Calculated properties

Calculations on an aluminum-vacancy complex (Al<sub>Ge</sub>–V<sub>Ge</sub>) in germanium (ground-state configuration in each charge state) with DD-r²SCAN yield a relaxation volume (charge state -3, electron reservoir at the VBM) of -24.7 Å³, a relaxation volume in charge state -3 with the Fermi level at the conduction band minimum of -48.0 Å³, a dE_f/dε_∥ ((001) biaxial strain, tension positive, charge state -3, E<sub>F</sub> = E<sub>VBM</sub>) of 148 meV/%, a minimum ∂E<sub>form</sub>/∂ε over orientations, uniaxial tension along [110] with lateral relaxation, charge state -3, Fermi level at E<sub>v</sub> of -4 meV/% and a formation energy change per unit tensile strain under [110] uniaxial stress, highest value over orientations, q = -3, E<sub>F</sub> at the valence band maximum of 149 meV/%.